We ran r2SCAN on Ca3Au2In9 (Immm) and found that its ρλ along the worst axis is 28.7 ×10⁻¹⁶ Ω m². We ran r2SCAN on TiMo (Amm2) and found that its ρλ along the worst axis is 13.3 ×10⁻¹⁶ Ω m². We ran r2SCAN on CrAu4 (I4/m) and found that its ρλ along the worst axis is 20.6 ×10⁻¹⁶ Ω m². We ran r2SCAN on Ni4Cu (I4/m) and found that its ρλ along the worst axis is 9.11 ×10⁻¹⁶ Ω m² and its transport spin polarization is 75 %. When Sc2ZrSe4 (C2/m) is calculated with r2SCAN, the ρλ along the worst axis is 120 ×10⁻¹⁶ Ω m². When CaPd5In2 (Immm) is calculated with r2SCAN, the ρλ along the worst axis is 30.2 ×10⁻¹⁶ Ω m². When La2Pt3Zn4In (P-4m2) is calculated with r2SCAN, the ρλ along the worst axis is 31.8 ×10⁻¹⁶ Ω m². When Zr3Ag2 (I4/mmm) is calculated with r2SCAN, the ρλ along the worst axis is 21.0 ×10⁻¹⁶ Ω m². When SrWMnP2 (I-4m2) is calculated with r2SCAN, the ρλ along the worst axis is 34.0 ×10⁻¹⁶ Ω m² and the transport spin polarization is -38 %. We ran r2SCAN on Zr3NiRu2Ga3 (P-62m) and found that its ρλ along the worst axis is 35.2 ×10⁻¹⁶ Ω m². When Tl2Cr3Se6 (C2/m) is calculated with r2SCAN, the ρλ along the worst axis is 71.7 ×10⁻¹⁶ Ω m² and the transport spin polarization is 27 %. When Y5AgAl4 (P4/mmm) is calculated with r2SCAN, the ρλ along the worst axis is 61.1 ×10⁻¹⁶ Ω m². We ran r2SCAN on Y3IrSn (Cmcm) and found that its ρλ along the worst axis is 26.4 ×10⁻¹⁶ Ω m². We ran r2SCAN on Pd4PtAu4 (I4/mmm) and found that its ρλ along the worst axis is 10.8 ×10⁻¹⁶ Ω m². When Cr3GeN (Cmcm) is calculated with r2SCAN, the ρλ along the worst axis is 76.0 ×10⁻¹⁶ Ω m². When Y2AuZn4Al3 (P-4m2) is calculated with r2SCAN, the ρλ along the worst axis is 15.7 ×10⁻¹⁶ Ω m².